a-HfO2 (6.7 OH/nm²), reaction HfCl4 → HfCl3* + Cl* at a full inhibitor layer of HCOOH (bound by HCOOH + OH* → CHO2* + H2O; 6.7 per nm²), at a gas pressure of 10 Pa, in a 1.19 nm² simulation cell | transition-state theory on ωB97M-V//r2SCAN+rVV10 (remark: not checked against measurements; from a constrained structure, not a true saddle; one patch of a glass that a learned potential made; other bonds change too; with estimated vibrations) | base-10 logarithm of the unimolecular rate constant from the adsorbed state in s⁻¹ at 250 °C -2.4